Simulation summary

1. SnZn3S4 (space group P-43m, no. 215): HISS+SOC hole mass (harmonic mean over directions) 0.783 m_e
2. Pt3SeS5 (space group Cm, no. 8), 2D sheet, 2 ML: rVV10 (remark: doubtful) hole mass (harmonic mean over directions) 0.647 m_e
3. ordered Cd0.8Hg0.2S0.4Te0.6 (space group Cm, no. 8): r2SCAN meta-GGA hole mass (harmonic mean over directions) 0.192 m_e
4. InMnF3 (space group Ama2, no. 40): r2SCAN meta-GGA (remark: not the ground state; doubtful) hole mass (harmonic mean over directions) 2.854 m_e
5. Rb2ScAlF4Cl4 (space group I4/mmm): r2SCAN+rVV10 hole mass (harmonic mean over directions) 1.658 m_e
6. InTe (space group R-3m), sheet, 1 layer: r2SCAN+D3(BJ) hole mass (harmonic mean over directions) 3.442 m_e
7. ordered Na0.5Li0.5S (space group I-4m2, no. 119): DFT (PBEsol) (remark: doubtful) hole mass (harmonic mean over directions) 0.908 m_e
8. AgBSe2 (space group P-1), sheet, 2 layers: v2-sregTM hole mass (harmonic mean over directions) 1.847 m_e
9. Mg5SeTe4 (space group I-4m2): r2SCAN meta-GGA hole mass (harmonic mean over directions) 0.531 m_e
10. ordered InSe0.5S0.5 (space group P63mc, no. 186): r2SCAN+D3(BJ)-ATM+SOC hole mass (harmonic mean over directions) 0.287 m_e
11. Cs2ZnSi (space group Cmcm, no. 63): vdW-DF3-opt1 hole mass (harmonic mean over directions) 0.522 m_e
12. BeZnCuGaS4 (space group I-4, no. 82): HSE06 hybrid DFT hole mass (harmonic mean over directions) 0.549 m_e, highest zone-centre vibration of the computed cell 524.5 cm⁻¹, energy of mixing from Be2CuGaS4 and Zn2CuGaS4 in the I-42m structure -3.626 meV/atom